Computed values

When Al on Ga's site next to interstitial N in wurtzite GaN (space group P63mc) (charge 0, C1 symmetry, local vibrational mode: the 2nd highest of 6, shared by the defect's Al and N) is calculated with HSE06 at r2SCAN's lattice, the harmonic vibrational wavenumber is 816 cm⁻¹.